First-principles data

[AM05] tetragonal TiNbN2 (space group #141): DOS within ~0.4 eV of E_F = 0.446 states/eV per atom
[TPSS] rhombohedral PtBiSb (space group #146), lead atom occupying an antimony lattice site (site 2 of 2), sublattice concentration 1/8: DOS within ~0.4 eV of E_F = 0.336 states/eV per atom
[r²SCAN] L12 Pd3Au (space group Pm-3m) (remark: doubtful): DOS within ~0.4 eV of E_F = 1.084 states/eV per atom
[PBEsol] Zr5Ge3 (space group P63/mcm): DOS within ~0.4 eV of E_F = 0.506 states/eV per atom
[PBEsol] body-centered cubic elemental tantalum, substitutional zirconium, sublattice concentration 1/32: DOS within ~0.4 eV of E_F = 1.279 states/eV per atom
[PBE] trigonal TiCoNiSi6 (space group #156), neutral silicon-site vacancy (next to 3 Co, 1 Ni and 6 Si), 36 atoms per supercell: DOS within ~0.4 eV of E_F = 0.357 states/eV per atom
[revPBE] tetragonal TaNb2Ru9 (space group #123), neutral tantalum-on-niobium antisite, 24 atoms per supercell: DOS within ~0.4 eV of E_F = 1.137 states/eV per atom
[PBE+D3(BJ)] trigonal NbSeTe (space group #164), sulfur atom occupying a selenium lattice site, sublattice concentration 1/8: DOS within ~0.4 eV of E_F = 0.721 states/eV per atom
[r²SCAN] orthorhombic ordered Hf0.5Zr0.5N (space group #51), lead atom occupying a hafnium lattice site, doped with 12.5% lead: DOS within ~0.4 eV of E_F = 0.242 states/eV per atom
[AM05] tetragonal TiRuO4 (space group #113), neutral oxygen-site vacancy (next to 1 Ru and 2 Ti), 24 atoms per supercell: DOS within ~0.4 eV of E_F = 0.451 states/eV per atom
[PBEsol] B2 MnPd (space group #221), neutral manganese-site vacancy, 32 atoms per supercell: DOS within ~0.4 eV of E_F = 0.566 states/eV per atom, spin polarization near the Fermi level = -2.51 %, net spin magnetic moment per cell = 4.221 μ_B, maximum site-projected spin moment = 3.804 μ_B
[r2SCAN+rVV10] triclinic NbWMo2O8 (space group #1): DOS within ~0.4 eV of E_F = 0.125 states/eV per atom
[PBE] cubic perovskite ScRh3B, titanium atom occupying a scandium lattice site, doped with 25% titanium: DOS within ~0.4 eV of E_F = 0.472 states/eV per atom
[r²SCAN] HfZrTi4N6 (space group C2/m): DOS within ~0.4 eV of E_F = 0.370 states/eV per atom
[PBEsol] orthorhombic VPtNi (space group #47): DOS within ~0.4 eV of E_F = 0.827 states/eV per atom
[LDA] tetragonal PdCuIn4 (space group #97): DOS within ~0.4 eV of E_F = 0.412 states/eV per atom
[optB88-vdW] tetragonal ZrNbCN (space group #123), neutral carbon-site vacancy, biaxially strained by +3.6% in the (001) plane (ordered-cell indices), supercell of 32 atoms: DOS within ~0.4 eV of E_F = 0.379 states/eV per atom
[AM05] monoclinic TiWAl6 (space group #12), neutral titanium-on-aluminum antisite (next to 8 Al, 2 Ti and 2 W), 24 atoms per supercell: DOS within ~0.4 eV of E_F = 0.348 states/eV per atom
[PW91] orthorhombic SnPbGe2 (space group #25): DOS within ~0.4 eV of E_F = 0.211 states/eV per atom
[r²SCAN] Li8Na4HgPb3 (space group Pm-3m): DOS within ~0.4 eV of E_F = 0.337 states/eV per atom
[PBEsol] cubic MnCoAlSi (space group #216) (remark: doubtful): DOS within ~0.4 eV of E_F = 0.706 states/eV per atom
[PBE] trigonal Pt3NiAl6 (space group #156), palladium atom occupying a platinum lattice site (site 2 of 3), sublattice concentration 1/9: DOS within ~0.4 eV of E_F = 0.220 states/eV per atom
[PBE] monoclinic Hf5MnAs4 (space group #12): DOS within ~0.4 eV of E_F = 0.525 states/eV per atom, spin polarization near the Fermi level = 10.11 %, maximum site-projected spin moment = 1.841 μ_B
[r²SCAN] monoclinic IrPtNi2Si4 (space group #6): DOS within ~0.4 eV of E_F = 0.250 states/eV per atom
[PBE] D022 VNi3: DOS within ~0.4 eV of E_F = 0.883 states/eV per atom
[r²SCAN] rhombohedral HfNb3C4 (space group #166), yttrium atom occupying a hafnium lattice site, sublattice concentration 1/4: DOS within ~0.4 eV of E_F = 0.315 states/eV per atom
[LDA] B2 cobalt monoaluminide (remark: doubtful: the average over energy may be far from the value at the Fermi level itself, and can even change the other way): DOS within ~0.4 eV of E_F = 0.411 states/eV per atom
[LDA] hexagonal TaWS4 (space group #187), neutral tungsten-site vacancy, 24 atoms per supercell: DOS within ~0.4 eV of E_F = 0.650 states/eV per atom
[WC] orthorhombic WIr3O8 (space group #65), neutral hydrogen in an interstitial position, 24 atoms per supercell: DOS within ~0.4 eV of E_F = 0.399 states/eV per atom
[PBEsol] orthorhombic HfTiGe2Si2 (space group #22), tantalum atom occupying a titanium lattice site, sublattice concentration 1/6: DOS within ~0.4 eV of E_F = 0.324 states/eV per atom
[r²SCAN] trigonal TaMoSe4 (space group #164), bismuth atom occupying a selenium lattice site (site 1 of 4), doped with 12.5% bismuth (remark: doubtful: the average over energy may be far from the value at the Fermi level itself, and can even change the other way): DOS within ~0.4 eV of E_F = 0.273 states/eV per atom
[PBE] IrCuAl2 (space group Pmmm), under -3% of biaxial strain in the (100) plane: DOS within ~0.4 eV of E_F = 0.329 states/eV per atom